* ScInBN3 [P3m1]: DFT (PBEsol) volume 9.7 Å³/atom